Computed values

formula & system & theory & remark & result \\
\hline
reaction Mo((CH3)3CN)2Cl2* → Mo(CH3C(CH2)(CH3)N)((CH3)3CN)Cl2* + H* on Mo(110) precovered with 9.1 NH per nm² & 1.75 nm² cell & RPBE//rev-vdW-DF2 & the layer has a lower arrangement that the search missed; the layer rearranges into a higher form than its reference, and a lower one may exist & transition-state energy referenced to the vapor-phase reactant 1.75 eV; transition-state energy relative to that on the clean surface, both referenced to the gas phase 3.21 eV \\
reaction Ru(cymene)(chd)* → Ru(cyclo[CH2CHCHCHCHCH])(cymene)* + H* on Ru(10-15) precovered with 5.9 CO per nm² & 1.69 nm² cell, chd: 1,3-cyclohexadiene, cymene: p-cymene & RPBE//rev-vdW-DF2 & the barrier may be too high, as the path starts above the reactants' lowest state; any barrier to entering the layer is left out & transition-state energy referenced to the vapor-phase reactant 1.87 eV \\
CH₃CH₂I* dissociation to C₂H₅* + I* on I/Ir(111) with an initial coverage of 4.8 I atoms/nm² & 1.03 nm² cell & RPBE//rev-vdW-DF2 & any barrier to entering the layer is left out; further bonds break past the saddle & transition-state energy referenced to the vapor-phase reactant 1.21 eV \\
reaction Rh(CH2CHCHCH2)(Cp)* → Rh(cyclo[CCHCHCHCH])(CH2CHCHCH2)* + H* on Rh(111) precovered with 1.9 (Cp) per nm² & 1.57 nm² cell & optB88-vdW//rev-vdW-DF2 & the same calculation in rev-vdW-DF2 missed its lab check on clean surfaces' barriers & transition-state energy referenced to the vapor-phase reactant -1.05 eV; transition-state energy relative to that on the clean surface, both referenced to the gas phase 1.17 eV \\